Simulation summary

compound & space group & case & theory & remark & result \\
\hline
Mn4GaAl & Cmmm & (100) surface, 7.8 Å film & r2SCAN & doubtful & mean distance to the nearest neighbour 2.449 Å; distance between the film's outermost nuclei 7.646 Å; shortest distance between two atoms 2.399 Å \\
orthorhombic MoIr$_5$ & Amm2 & - & SevenNet-0 (machine-learned potential) & - & volume 14.7 Å³ per atom \\
SrAl & - & (10-10) film, about 12 Å thick, with In for the outermost Al & TM & - & density of states within about 0.2 eV of the Fermi level 0.987 states/eV per atom \\
tetragonal YAu$_2$Ga$_2$ & I4/mmm & (100) face, 6.0 Å thick layer & r2SCAN & - & surface energy 1.22 J/m² \\
monoclinic Ba$_2$LaNbO$_6$ & C2/m & Ag-for-Nb substitution, sublattice concentration 1/4 & SG4 & doubtful: it includes the strain energy of another functional's geometry & substitution energy 10.80 eV \\
CoNi2Cu2 & P-3m1 & - & PBEsol & - & bulk modulus 203 GPa \\
orthorhombic Nb$_3$V$_3$C$_4$ & Amm2 & - & PBEsol & - & density of states within about 0.4 eV of the Fermi level 0.522 states/eV per atom; shear modulus (Hill average) 141.9 GPa; Young's modulus (Hill average) 363.7 GPa; highest zone-centre vibration of the computed cell 621.0 cm⁻¹; energy of mixing from Nb3C2 and V3C2 in the P4/mbm structure 149.8 meV/atom; Poisson's ratio (Hill average) 0.281 \\
NbVC & C2/m & - & r2SCAN & - & density of states within about 0.4 eV of the Fermi level 0.529 states/eV per atom \\
orthorhombic Cs$_4$Cl$_3$Br & Cmmm & S-for-Cl substitution (site 2 of 2), sublattice concentration 1/12 & MACE-MPA-0 (machine-learned potential) & - & substitution energy 2.70 eV \\
rhombohedral Sb$_4$Se$_3$ & R-3m & neutral Se monovacancy (3-fold site), supercell size: 28 atoms, chemical potential limit: Se-rich & rev-vdW-DF2 & - & formation energy 1.75 eV \\
monoclinic TaOCl$_2$Br & C2/m & neutral Br monovacancy, cell size N$_{atoms}$ = 30 & r²SCAN+D3(BJ) & - & computed widest gap near the Fermi level 1.855 eV; computed gap between filled and empty levels 0.859 eV \\
monoclinic BaSr$_2$Mn$_2$Si$_4$O$_{14}$ & C2 & - & HSE06 & - & largest spin moment on one atom 3.800 μB \\
trigonal GdLa$_2$O$_3$ & P-3m1 & - & r2SCAN & - & elastic constant C13 104.8 GPa; elastic constant C33 188.9 GPa; elastic constant C44 90.33 GPa; largest spin moment on one atom 6.926 μB; Poisson's ratio (Hill average) 0.272; longitudinal speed of sound in a polycrystal 5.287 km/s \\
V8Cr & I4/mmm & (101) surface, 11.1 Å film & HISS & - & work function 3.63 eV \\
cubic Ti$_4$Co$_7$Ge$_6$ & Im-3m & As-for-Co substitution (6-fold site), sublattice concentration 1/14 & PBEsol+DMFT & - & largest lasting moment of a d shell in the paramagnet 0.220 μB; largest instantaneous moment of a d shell 1.621 μB \\
rhombohedral Pb$_3$CdS$_2$Se$_2$ & R3m & Cl-for-S substitution (next to 3 Cd and 3 Pb), sublattice concentration 1/8 & HSE06 & - & computed widest gap near the Fermi level 0.981 eV; computed gap between filled and empty levels 0.000 eV \\
K5AuBi2 & R-3m & neutral Au-on-Bi antisite, 32-atom cell, from the pure elements & r2SCAN & - & formation energy 1.98 eV \\
trigonal CrWCN & P3m1 & (11-20) face, 8.4 Å thick layer & PBEsol & - & mean distance to the nearest neighbour 1.995 Å; distance between the film's outermost nuclei 6.888 Å; shortest distance between two atoms 1.884 Å \\
monoclinic CsRb$_4$F$_5$ & C2/m & neutral F monovacancy (next to 1 Cs and 5 Rb), 30-atom cell, chemical potentials of the pure elements & r²SCAN+D3(BJ) & - & formation energy 6.46 eV \\
orthorhombic B$_4$N$_3$P & Amm2 & - & rMS-RPBEl & - & computed widest gap near the Fermi level 0.632 eV; computed gap between filled and empty levels 0.632 eV \\
orthorhombic MgPdAu$_6$ & Fmmm & (110) face, 11.7 Å thick layer & HSE06 & - & computed band gap 0.00 eV \\
scheelite-type strontium chromate & - & (001) face, 12.3 Å thick layer & PBEsol & - & ionization energy 7.05 eV \\
ZrNiGa & P-62m & Hf substituting for Zr, 1 in 9 & r²SCAN+SOC & doubtful: it includes the strain energy of another functional's geometry & substitution energy 0.07 eV \\
tetragonal CdIn$_2$GeAs$_4$ & I-42m & (100) face, 9.0 Å thick layer & PBEsol+D3 & doubtful: it includes the strain energy of another functional's geometry & surface energy 1.14 J/m² \\
HfTe3 & P-1 & - & rev-vdW-DF2 & - & computed band gap 0.00 eV \\
CaAu2GaGe & P4/nmm & - & v2-sregTM & - & density of states within about 0.2 eV of the Fermi level 0.409 states/eV per atom \\
hexagonal YH$_3$O$_3$ & - & (0001) face, 3.5 Å thick layer & SCAN & doubtful: it includes the strain energy of another functional's geometry & surface energy 0.35 J/m² \\
orthorhombic Cu$_2$SiTe$_3$ & Fdd2 & - & PBEsol & - & shear modulus (Hill average) 25.29 GPa; Young's modulus (Hill average) 66.58 GPa; Poisson's ratio (Hill average) 0.316; longitudinal speed of sound in a polycrystal 4.013 km/s; transverse speed of sound in a polycrystal 2.080 km/s; elastic Debye temperature 235.6 K \\
LaRuSi2 & P21/m & (010) surface, 8.2 Å film & HSE06 & - & computed band gap 0.00 eV \\
Sc3CoZn2 & P4/mmm & - & SevenNet-0 (machine-learned potential) & - & volume 17.5 Å³ per atom \\
MgCd2HgTe4 & P3m1 & (11-20) surface, 4.6 Å film & HSE06 & - & surface energy 0.18 J/m² \\
monoclinic SrLa$_2$Ag$_2$Al$_7$ & C2/m & neutral Al monovacancy (6-fold site), cell size N$_{atoms}$ = 36 & r2SCAN & - & density of states within about 0.4 eV of the Fermi level 0.448 states/eV per atom \\